Calculated properties

When MnCo4Pt (P2/m) is calculated with MACE-MPA-0 (machine-learned potential), the mean atomic volume is 12.4 Å³ per atom.